Calculated properties

[MACE-MPA-0 (machine-learned potential)] TiRuAgPt [Pmmm, #47]: G_VRH = 74.56 GPa, VRH-averaged elastic modulus E = 197.7 GPa, ν_VRH = 0.326, polycrystalline longitudinal sound velocity = 4.857 km/s, aggregate shear-wave velocity VS = 2.470 km/s, Debye temperature (elastic) = 331.6 K
[SevenNet-l3i5 (machine-learned potential)] NaAuHPS4 [P1, #1]: G_VRH = 3.20 GPa, VRH-averaged elastic modulus E = 8.20 GPa, ω_max(Γ) of the simulation cell = 2446 cm-1, ν_VRH = 0.281, polycrystalline longitudinal sound velocity = 1.841 km/s, aggregate shear-wave velocity VS = 1.016 km/s
[SevenNet-l3i5 (machine-learned potential)] WMoIrNi [Pmmm]: G_VRH = 95.49 GPa, VRH-averaged elastic modulus E = 259.8 GPa, ν_VRH = 0.360, polycrystalline longitudinal sound velocity = 5.330 km/s, aggregate shear-wave velocity VS = 2.490 km/s, Debye temperature (elastic) = 343.8 K
[PET-OMAD-S (machine-learned potential)] zinc-blende AlAs [F-43m], at 6 GPa: G_VRH = 35.65 GPa, VRH-averaged elastic modulus E = 95.00 GPa, C11 = 124.0 GPa, C12 = 79.75 GPa, C44 = 49.08 GPa, ν_VRH = 0.332; vs experimental value: AlAs (F-43m) at ambient pressure: shear modulus 42.4 GPa, Young's modulus 116 GPa; AlAs (zinc blende, F-43m) at ambient pressure: C12 57.2 GPa (300 K), C44 57.2 GPa (300 K); AlAs (zincblende, F-43m) at ambient pressure: C11 119.9 GPa, Poisson's ratio 0.26